First-principles data

α-cristobalite SiO₂(101) slab bearing 4.9 single silanols (≡Si-OH) per square nanometer of surface, band of the bend of OH bonded to Ga (2 modes per cell) at the reacting site before the step Ga-O-H* + HfCl4 → Ga-O-HfCl3* + HCl (earlier: GaMe3 binds at O-H and loses Me as CH4, then H2O replaces the grafted group's Me with OH, releasing CH4 (twice)), 1.6 nm² supercell by rev-vdW-DF2 (remark: such values missed their lab check in r2SCAN+rVV10) → intensity-weighted centroid of the harmonic frequencies 880 cm-1